DFT results

pristine (101) facet of anatase TiO2, F atom (bonded to C, and to Ti of the surface) of intact adsorbed hexafluoroacetylacetone (enol), θ = 0.86 nm⁻² by HSE06 ΔSCF on r2SCAN+rVV10 geometries (remark: its lab check passed, but had no case like this; at best metastable, as a reacted form is lower) => F 1s BE (vs. E_vac of the adsorbate-free surface, one-point calibration to experiment) 692.93 eV
clean m-HfO2(001), F atom (bonded to Mo, and to 2 Hf of the surface) of intact adsorbed MoF6, θ = 0.95 nm⁻² by r2SCAN ΔSCF on r2SCAN+rVV10 geometries (remark: its lab check passed, but had no case like this; the surface is metastable, as it has a lower form; partly dissociated, with a bond stretched by over 18%; at best metastable, as a reacted form is lower; a bond of the surface opens) => F 1s BE (vs. E_vac of the adsorbate-free surface, one-point calibration to experiment) 691.03 eV